{"compound": "Zn3Hg2Te5", "space_group": "R3m", "method": "PET-MAD-S 1.6 (machine-learned potential)", "volume [A^3/atom]": 31.2}
{"compound": "Ag2SnSSe2", "space_group": "Cmc21", "method": "AM05", "volume [A^3/atom]": 26.6}